Calculated properties

amorphous SiO2 with 4.1 OH per nm², reaction O-H* + Ru(EtCp)2 → O-Ru(EtCp)* + EtCpH (Ru(EtCp)2 = bis(ethylcyclopentadienyl)ruthenium) at a full inhibitor layer of butyl(dimethylamino)dimethylsilane (bound by SiMe2(nBu)(NMe2) + H* → SiC6H15* + C2H7N; 2.1 per nm²), less one molecule per cell,, 1.45 nm² cell, gas at 10 Pa; transition-state theory on r²SCAN+rVV10 (remark: not checked against measurements; one patch of a glass that a learned potential made; the separated products may be too high; the slab has a lower form; with estimated vibrations); Arrhenius desorption energy E_des of the gaseous product, T = 250 °C: 1.33 eV; log10 A (s⁻¹) for desorption of the gaseous product at 250 °C: 16.9; log10 of the first-order rate constant for desorption of the gaseous product in s⁻¹ at 250 °C: 4.0
amorphous Si₃N₄, surface groups: 4.3 NH₂/nm² + 4.3 NH/nm², reaction NH2* + EtSH → SEt* + NH3 (EtSH = ethanethiol), 10 Pa gas pressure, 1.16 nm² cell; transition-state theory on HSE06-D3(BJ)//r²SCAN+rVV10 (remark: not checked against measurements; its edge-sharing tetrahedra may be unusually reactive; one patch of a glass that a learned potential made; the slab has a lower form); Arrhenius desorption energy E_des of the gaseous product, T = 250 °C: 0.43 eV; log10 of the first-order rate constant for desorption of the gaseous product in s⁻¹ at 250 °C: 10.7